{"formula": "rhombohedral PbIrF6", "sg": "R-3, no. 148", "xc": "HLE17", "net magnetization [μ_B/atom]": 0.12}